With HSE06@PBE, we obtain for Al2 As5 B3 (100) in C2 (slab thickness = 8.2 Å) a VBM depth below vacuum of 4.87 eV.

With PBEsol, we obtain for wolframite-type ScTaO₄ (001) in P2/c (slab thickness = 5.1 Å) a VBM depth below vacuum of 6.67 eV.